First-principles data

We ran HSE06 on Y2BeO4 (space group Pnma) and found that its calculated band gap is 5.77 eV.
When tetragonal AgHg2AsI2 (space group I-42d, No. 122) is calculated with r²SCAN+rVV10, the density is 7.14 g/cm³, the energy above competing phases is 27 meV/atom and the cohesive energy is 1.96 eV/atom.
Measurements on RbAu (Pm-3m) find a density of 6.78 g/cm³ (CsCl type). When cubic RbAu (space group Pm-3m, No. 221) is calculated with r²SCAN+rVV10, the density is 7.17 g/cm³, the energy above competing phases is 20 meV/atom and the cohesive energy is 2.56 eV/atom.
When hexagonal In4TaMoS4 (space group P-6m2, No. 187) is calculated with r²SCAN, the width of the hyperbolic range of photon energy is 0.23 eV, the chroma C* is 12, the lightness L* is 79, the redness a* is 6, the yellowness b* is 10 and the least plasma energy over polarisations is 1.47 eV.
We ran r²SCAN on Cs2AlH5 (space group I4mm) and found that its volume is 20.4 Å³/atom.
We ran r²SCAN on Cr2SnS4 (space group P2/m) and found that its formation energy is -0.83 eV/atom.
We ran r²SCAN on tetragonal BaSr4Au2O8 (space group I4/mmm, No. 139) and found that its formation energy is -2.19 eV/atom.
When orthorhombic LuPdZn (space group Pnma, No. 62) is calculated with r²SCAN+rVV10, the share of sunlight that a flat surface absorbs is 37 %, the plasmonic quality −ε1/ε2 at 633 nm is 0.35, the reflectance at 633 nm is 63 %, the transmittance of daylight through a film 10 nm thick is 28 % and the contrast of the reflectance between polarisations at 633 nm is 15 points.